Simulation summary

compound  space group  case  expt.  functional  remark  result
TlAgTe  I4/m  neutral Ag vacancy, Ag-rich  -  r2SCAN+rVV10  -  defect formation enthalpy ΔHf 0.73 eV
silver cadmium aluminum telluride (AgCd₂AlTe₄)  I4̄2m, No. 121  -  -  an optimally tuned hybrid with spin-orbit coupling  -  computed Eg 2.01 eV
gadolinium bismuth tantalum oxide (Gd₁₂BiTa₃O₂₈)  C2/m, No. 12  -  -  r2SCAN  the magnetic order is undecided  maximum local magnetic moment 6.89 μB; μ_0M_s 0.54 T; energy by which FM order is favored over the best competing order -3 meV per magnetic atom
GdCu5  P6/mmm  (10-10) surface, slab: large  -  RPBE  -  RPBE adsorption energy of H₂O -0.63 eV; RPBE adsorption energy of NH₃ -0.67 eV; DFT-RPBE adsorption energy of H₂O relative to that of NH₃ 0.04 eV
Sc4N2S3  C2/m  -  -  QSGW with the vertex  -  vertex-corrected QSGW band gap 2.98 eV; minimum direct band gap from QSGW with vertex corrections 3.00 eV
Pd  Fm-3m  (111) surface  -  RPBE  -  oxygen adsorption energy calculated with the RPBE functional 1.359 eV; RPBE adsorption energy of OOH 4.08 eV; difference in adsorption energy (O minus OOH) calculated with the RPBE functional -2.72 eV
intermetallic Hf₄MnBi₂  I4/mcm, No. 140  -  -  r2SCAN+rVV10  -  bulk elastic modulus 87 GPa
(211) B2 YZn surface  Pm3̄m, No. 221  -  -  r2SCAN  -  WF 3.27 eV
scandium tantalum oxide (Sc₃TaO₇)  Cmcm, No. 63  -  -  HSE06  -  heat of formation -3.36 eV atom⁻¹
lanthanum scandium silicide (LaScSi)  I4/mmm, No. 139  -  -  r2SCAN  -  maximum local magnetic moment 0.25 μB; μ_0M_s 0.15 T; magnitude of the spin polarisation of the Fermi-level density of states 61 %; energy by which FM order is favored over the best competing order 7 meV per magnetic atom
scandium rhodium oxide (ScRhO₃)  P2₁/c, No. 14  -  -  HSE06  -  computed Eg 2.97 eV
holmium palladium oxide (Ho₂PdO₄)  Cmce, No. 64  neutral V(O)  -  r2SCAN  4f moments left out  total magnetic moment difference (cell with one vacancy minus perfect cell) 0.00 μB
Fe5Si3  P63/mcm  -  -  r2SCAN+rVV10  -  elongation of the Wulff shape 1; flatness of the Wulff construction 1.177; Wulff area ratio A_{hkl}/A_total for the dominant form 36 %; mean specific surface energy of the Wulff polyhedron 2.28 J m-2; E_form (5 nm NP) -0.057 eV atom⁻¹; equilibrium crystal shape (ECS) sphericity Ψ 0.96
titanium niobium carbide (Ti₃NbC₂)  R3̄m, No. 166  -  -  LDA  -  total magnetic moment per atom 0.00 μB per atom
NaAsS₂  P2₁/c, No. 14  -  -  r2SCAN+rVV10  -  heat of formation -0.72 eV atom⁻¹
lanthanum indium germanide (La₃In₄Ge)  I4/mcm, No. 140  (101) surface plane  -  r2SCAN+rVV10  -  surface formation energy 1.05 J m-2
Al₂Si₂O₇  P2₁/c, No. 14  -  Al2Si2O7 (metakaolinite): formation enthalpy = -792.7 kcal/mol, or -3.125 eV/atom (298 K)  r2SCAN+rVV10  -  heat of formation -3.17 eV atom⁻¹
potassium copper phosphide (K₂CuP)  Cmcm, No. 63  -  -  an optimally tuned hybrid (PBE-based, with a spin-orbit correction)  -  computed band gap indirectness (E_dir − Eg) from the optimally tuned hybrid 0.12 eV
gallium aluminum bismuth arsenide (Ga₁₆Al₁₆BiAs₃₁)  Fmm2, No. 42  (112) surface plane  -  r2SCAN  -  surface formation energy 0.77 J m-2
SrGe3S4  Pm  -  -  an optimally tuned hybrid (PBE-based)  -  optimally tuned αSR 23.8 %; second central moment of the Wannier function used in the tuning procedure 2.30 Å²
Pt2Ge3  Pnma  (410) surface  -  RPBE  on (410), next to Ge  ΔE‡(O₂* dissociation, RPBE) 0.06 eV
Ba₁₅Zr₄Ti₁₂GeO₄₈  Cm, No. 8  -  -  HSE06  -  computed Eg 3.25 eV
scandium titanium germanide (Sc₂Ti₃Ge₄)  P2₁/c, No. 14  (113̄) surface plane  -  r2SCAN  -  WF 3.88 eV
magnesium nickel silicide (Mg₂Ni₃Si)  R3̄m, No. 166  (011̄2) surface plane, non-spin-polarized  -  r2SCAN+rVV10  -  surface formation energy 2.08 J m-2
(110) intermetallic Fe₂CoAl₄ surface  I4/mmm, No. 139  -  -  RPBE  -  nitrogen adsorption energy calculated with the RPBE functional -0.99 eV
half-Heusler TbNiBi  -  -  -  r2SCAN  -  V/N 22.4 Å^3/atom
kappa-gallium oxide  -  -  band gap = 4.9 eV (κ)  HSE06  -  computed Eg 4.28 eV
lanthanum gallium nitride (La₃GaN)  Pm3̄m, No. 221  -  -  r2SCAN  -  modulus of rigidity (G) 45 GPa; Young's modulus E 110 GPa
CaTe₃O₈  C2/c, No. 15  -  -  r2SCAN  -  computed direct gap Eg^dir 3.00 eV
Sr₈Y₃Cu₈CrNb₄O₃₂  Cm, No. 8  -  -  r2SCAN+U  -  computed Eg 1.39 eV
Zr₅BN₄  I4/m, No. 87  isolated Pd solute atom  -  r2SCAN  -  E_sol(Pd) 1.91 eV; solution enthalpy ΔH_sol of Pd at the solid solubility limit 3.03 eV; volume change per Pd solute atom 10.3 Å³
Fe₂Si (diiron silicide)  P3̄m1, No. 164  -  Fe2Si (phase not stated): formation enthalpy = -77.9 kJ/mol  r2SCAN  -  heat of formation -0.21 eV atom⁻¹